Calculated properties

[ωB97M-V//ωB97X-D3(BJ)] gaseous Mo(vtms)(CO)4, name: tetracarbonyl(vinyltrimethylsilane)molybdenum (remark: a structure keeps a stray imaginary mode): contribution of molybdenum 4d atomic orbitals to the molecular orbital that loses an electron on vertical ionization = 66 %, contribution of oxygen 2p atomic orbitals to the molecular orbital that loses an electron on vertical ionization = 17 %, contribution of carbon 2p atomic orbitals to the molecular orbital that loses an electron on vertical ionization = 14 %, rms radius of the hole orbital for vertical ionization = 1.8 Å